yttrium scandium niobium oxide YScNb₂O₈ (space group P2), neutral niobium vacancy (4-fold site), 24-atom cell, from the pure elements by MACE-MPA-0+D3(BJ) (machine-learned potential) → formation energy 16.33 eV